- TaTiAlO$_6$ (No. 150): r²SCAN net magnetic moment 0.00 μB/atom